DFT results

Zr6Ge2N [P-31m] was studied in PET-MAD-S 1.6 (machine-learned potential), where its volume per atom equals 20.6 Å^3/atom.
Within PBEsol, ScAg4Sn [F-43m] is found to have a volume per atom of 19.0 Å^3/atom.
Ru2BC [P-6m2] ((4,4) superlattice) was studied in PBEsol, where its volume per atom equals 9.8 Å^3/atom.
Within HSE06, RbKCu2C4 [Pmmm] (2 + 2 superlattice) is found to have a volume per atom of 24.8 Å^3/atom.